CuCPS in Cm, monoclinic | r2SCAN | energy relative to the R3m order with 40% unlike pairs -40.03 meV/atom | density of states within about 0.4 eV of the Fermi level 0.115 states/eV per atom
MgCd$_{2}$ZnTe$_{4}$ in R3m, rhombohedral, R3m order with 10% unlike pairs | LDA (remark: doubtful: it includes the strain energy of another functional's geometry) | energy relative to the R3m order with 40% unlike pairs 0.662 meV/atom
Ge$_{2}$SeTe in Cm, monoclinic | rev-vdW-DF2 | energy relative to the R3m order with 40% unlike pairs 4.183 meV/atom
ZrTeFI in R3m, rhombohedral, R3m order with 55% unlike pairs | r2SCAN+D3(BJ)-ATM+SOC (remark: doubtful: it includes the strain energy of another functional's geometry) | energy relative to the R3m order with 40% unlike pairs 11.22 meV/atom